Compound	Symmetry	Method	Bulk modulus B0 [GPa]
Ga₂AlLaO₆	R3, #146	MACE-MPA-0 (machine-learned potential)	166